Calculated properties

Task: estimate the DFT-PBE result for tetragonal TiWO5 [I4mm, no. 107] (at 12 GPa).
Answer: lattice parameter a 5.127 Å, unit-cell edge length c 8.583 Å, ρ 4.588 g cm⁻³, mean distance to the closest neighbouring atom 1.816 Å, d_min(Ti–first shell) 1.806 Å and d_max from Ti to its first coordination shell 1.855 Å

When unstrained TiCu (amorphous) is measured, the density is 6.25 g/cm³. When unstrained TiCu (γ, tetragonal, P4/nmm) is measured, a = 3.13, c = 5.91 Å (X-ray powder diffraction).
Task: estimate the DFT-PBE result for γ-TiCu [P4/nmm, no. 129] (uniaxially strained by -2% along [001]).
Answer: lattice parameter a 3.151 Å, unit-cell edge length c 5.803 Å, ρ 6.421 g cm⁻³, mean distance to the closest neighbouring atom 2.609 Å, d_min(Ti–first shell) 2.638 Å and d_max from Ti to its first coordination shell 3.151 Å